First-principles data

Compound	Space group	Case	Theory	Remark	Surface energy [J/m²]
Ta$_{2}$ZrN$_{3}$(10$\bar{1}$0) surface	P$\bar{6}$2m	18.3 Å thick	PBE	-	2.8
Ga$_{5}$P$_{3}$As$_{2}$(11$\bar{2}$0) surface	R3m	7.8 Å thick	MACE-MPA-0 (machine-learned potential)	-	0.6
barium tungsten oxide (BaWO$_{4}$)	I4$_{1}$/amd	(110) surface plane, 8.5 Å thick	PET-OMat-S (machine-learned potential)	-	0.4
ferroelectric orthorhombic hafnium(IV) oxide(100) surface	-	7.8 Å thick	PBEsol	doubtful: the cells may differ in a second way, such as a distortion that only some of them made, so their differences needn't come from the stated change	1.5
ZrVC$_{2}$(10$\bar{1}$0) surface	R$\bar{3}$m	4.5 Å thick	PBE	doubtful: it includes the strain energy of another functional's geometry	3.5
PtNi$_{5}$(110) surface	Pmmm	6.3 Å thick	EAM (force field)	-	2.1
Na2PbO2	P212121	(010) surface, 10.1 Å film	PBEsol	-	0.7
B$_{2}$CS(11$\bar{2}$0) surface	R3m	7.2 Å thick	PBEsol	-	1.3